Calculated properties

| formula | method | remark | result |
|---|---|---|---|
| GeO$_{2}$(101) [P4$_{2}$/mnm]/MgTiO$_{3}$(0001) [R-3] stack | r²SCAN+rVV10 with HSE06 band edges | - | valence band offset E$_{v}$(GeO$_{2}$) − E$_{v}$(MgTiO$_{3}$) -2.23 eV; conduction band offset E$_{c}$(GeO$_{2}$) − E$_{c}$(MgTiO$_{3}$) -3.74 eV |
| MgF$_{2}$(110) [P4$_{2}$/mnm]/GaN(110) [F-43m] stack | r²SCAN+rVV10 with HSE06 band edges | - | valence band offset E$_{v}$(MgF$_{2}$) − E$_{v}$(GaN) -4.13 eV; conduction band offset E$_{c}$(MgF$_{2}$) − E$_{c}$(GaN) 2.50 eV |
| BaTiO$_{3}$(100) [P4mm]/PdP$_{2}$O$_{6}$(210) [Pmna] stack | r²SCAN+rVV10 with HSE06 band edges | - | valence band offset E$_{v}$(BaTiO$_{3}$) − E$_{v}$(PdP$_{2}$O$_{6}$) 1.57 eV; conduction band offset E$_{c}$(BaTiO$_{3}$) − E$_{c}$(PdP$_{2}$O$_{6}$) 0.903 eV |
| InSe(0001) [P6$_{3}$/mmc]/LaSF(001) [P4/nmm] stack | r²SCAN+rVV10 with HSE06 band edges | - | valence band offset E$_{v}$(InSe) − E$_{v}$(LaSF) 1.18 eV; conduction band offset E$_{c}$(InSe) − E$_{c}$(LaSF) -0.0542 eV |
| P63/mmc BaAgSb(10-10) on F-43m GaN(110) | r²SCAN+rVV10 with HSE06 band edges | - | valence band offset E$_{v}$(BaAgSb) − E$_{v}$(GaN) 2.74 eV; conduction band offset E$_{c}$(BaAgSb) − E$_{c}$(GaN) 0.0945 eV |
| I4/mmm Ba2SnO4(001) on Fd-3m Ge(110), fit 2 | r²SCAN+rVV10 with HSE06 band edges | - | valence band offset E$_{v}$(Ba$_{2}$SnO$_{4}$) − E$_{v}$(Ge) -3.33 eV; conduction band offset E$_{c}$(Ba$_{2}$SnO$_{4}$) − E$_{c}$(Ge) 0.419 eV |
| HfSiO$_{4}$(110) [I4$_{1}$/amd]/Al$_{4}$CO$_{4}$(010) [Cmc2$_{1}$] stack | r²SCAN+rVV10 with HSE06 band edges | - | valence band offset E$_{v}$(HfSiO$_{4}$) − E$_{v}$(Al$_{4}$CO$_{4}$) -0.528 eV; conduction band offset E$_{c}$(HfSiO$_{4}$) − E$_{c}$(Al$_{4}$CO$_{4}$) 1.55 eV |
| MoS$_{2}$(0001) [P6$_{3}$/mmc]/RbSmSe$_{2}$(0001) [R-3m] stack | r²SCAN+rVV10 with HSE06 band edges | 4f levels left out | valence band offset E$_{v}$(MoS$_{2}$) − E$_{v}$(RbSmSe$_{2}$) -0.988 eV; conduction band offset E$_{c}$(MoS$_{2}$) − E$_{c}$(RbSmSe$_{2}$) -2.05 eV |
| ZnGa$_{2}$O$_{4}$(100) [Fd-3m]/KTaO$_{3}$(100) [Pm-3m] stack | r²SCAN+rVV10 with HSE06 band edges | - | valence band offset E$_{v}$(ZnGa$_{2}$O$_{4}$) − E$_{v}$(KTaO$_{3}$) -0.593 eV; conduction band offset E$_{c}$(ZnGa$_{2}$O$_{4}$) − E$_{c}$(KTaO$_{3}$) 0.397 eV |
| I41/amd GdVO4(110) on Pbam Ca2SnO4(101) | r²SCAN+rVV10 with HSE06 band edges | 4f levels left out | valence band offset E$_{v}$(GdVO$_{4}$) − E$_{v}$(Ca$_{2}$SnO$_{4}$) -1.96 eV; conduction band offset E$_{c}$(GdVO$_{4}$) − E$_{c}$(Ca$_{2}$SnO$_{4}$) -1.97 eV |
| KI(110) [Fm-3m]/MgPdF$_{6}$(01-12) [R-3] stack | r²SCAN+rVV10 with HSE06 band edges | - | valence band offset E$_{v}$(KI) − E$_{v}$(MgPdF$_{6}$) 3.28 eV; conduction band offset E$_{c}$(KI) − E$_{c}$(MgPdF$_{6}$) 3.75 eV |
| RbHoSe$_{2}$(10-14) [R-3m]/Al$_{2}$O$_{3}$(0001) [R-3c] stack | r²SCAN+rVV10 with HSE06 band edges | 4f levels left out | valence band offset E$_{v}$(RbHoSe$_{2}$) − E$_{v}$(Al$_{2}$O$_{3}$) 2.51 eV; conduction band offset E$_{c}$(RbHoSe$_{2}$) − E$_{c}$(Al$_{2}$O$_{3}$) -3.12 eV |